First-principles data

GdCuO3 in Pnma, (100) surface, 9.4 Å film by MACE-MPA-0 (machine-learned potential) → surface energy γ 1.0 J/m²
Co4Ni in Immm, (010) surface, 3.5 Å film by PBEsol+SOC → surface energy γ 2.8 J/m²
Sr2RhZn in No. 160, (11-20) surface, 6.5 Å film by HSE12s (remark: doubtful: it includes the strain energy of another functional's geometry) → surface energy γ 0.7 J/m²
LaRhGe2 in No. 63, (001) surface, 8.7 Å film by r²SCAN → surface energy γ 1.1 J/m²